Computed values

* hydrogenated amorphous silicon, with 10% H (modelled as H12Si108), reaction Si-Si + CH3OH → Si-OCH3 + H-Si of one molecule with one Si-Si bond, at one 2.38 Å bond picked as typical, with the attacked Si bonded to 4 Si, and the leaving Si to 4 Si at angles of 96°, 110° and 131° to the bond: r2SCAN on r2SCAN+rVV10 geometries (remark: barely checked against measurements; a learned potential made the glass; other bonds change too; some cells of the glass have a lower form; probably about 0.2 eV too low, to judge by coupled cluster on molecules; the highest of 2 saddles) transition-state energy (relative to the free gas and the empty glass) 3.26 eV
* amorphous SiO2 with 4.1 OH per nm², etch step (*O)SiF3 + HF(g) + NH3(g) → *OH + NH3(g) + SiF4(g) (HF breaking the last Si-O back bond, with NH3 as the proton's relay; once the site has reacted with 2 HF), at a site where one Si atom starts bonded to F at 1.57, F at 1.57, F at 1.57, O at 1.59 Å, 1.45 nm² cell: HSE06-D3(BJ)//r2SCAN+rVV10 (remark: r2SCAN+rVV10 missed its lab check on barriers; a higher saddle may lie on the way; a lower path may exist; a structure isn't fully relaxed; one patch of a glass that a learned potential made; one site of one small amorphous model; the saddle covers only a later part of the step; the saddle may be that of another motion; the surface is metastable, as it has a lower form) transition-state energy (relative to the separated reactants) -0.74 eV
* amorphous Si4O5N2, reaction Si-N + HCl → Si-Cl + H-N of one molecule with one Si-N bond, mean over 3 typical bonds: r2SCAN on r2SCAN+rVV10 geometries (remark: barely checked against measurements; a learned potential made the glass; probably about 0.2 eV too low, to judge by coupled cluster on molecules; many such bonds gave no path; at some sites the attacked bond doesn't fully break; at some sites a higher saddle may lie on the way) transition-state energy (relative to the free gas and the empty glass) 1.60 eV, activation barrier (from the molecule's lowest state beside the bond) 1.29 eV
* amorphous SiOₓ with x = 1.75 (modelled as Si40O70), reaction Si-Si + HCl → Si-Cl + H-Si of one molecule with one Si-Si bond, at one 2.3 Å bond picked for a low product, with the attacked Si bonded to 3 O and 1 Si, and the leaving Si to 3 O and 1 Si at angles of 110°, 110° and 111° to the bond: PBE0-D3(BJ) on r2SCAN+rVV10 geometries (remark: barely checked against measurements; the glass is a bond-switching model; other bonds change too; probably about 0.2 eV too low, to judge by coupled cluster on molecules; the highest of 2 saddles) transition-state energy (relative to the free gas and the empty glass) 2.07 eV, activation barrier (from the molecule's lowest state beside the bond) 2.50 eV